Computed values

With r2SCAN+rVV10, we obtain for P42/mnm NiF2(110) on Pn-3m SiC2N4(110) a work of separation of 0.119 J/m², a shortest distance across of 1.94 Å and an interface dipole of 2.32 eV.

Calculations on GaSb(100) on Ba$_{3}$TiS$_{5}$(001) with r2SCAN+rVV10 with HSE06 band edges yield a valence offset (film less substrate) of 1.00 eV and a conduction offset (film less substrate) of -0.587 eV.